{"compound": "wolframite indium orthotantalate", "system": "uniaxial ε_[100] = -3%, ε⊥ = 0", "method": "DFT (PBEsol)", "me* [m_0]": 1.06}
{"compound": "Na₂ZnGeTe₄", "space_group": "I4̄", "system": "cell parameters taken from Na₂ZnSnTe₄", "method": "hybrid DFT (HSE06)", "me* [m_0]": 0.28}
{"compound": "C₂I₄O₂Pt₂", "space_group": "C2/c", "system": "+0.8% isotropic strain within the (010) plane", "method": "rVV10", "remark": "doubtful", "me* [m_0]": 1.40}
{"compound": "K2CP2", "space_group": "I4/mmm", "method": "v2-sregTM", "remark": "doubtful", "me* [m_0]": 1.00}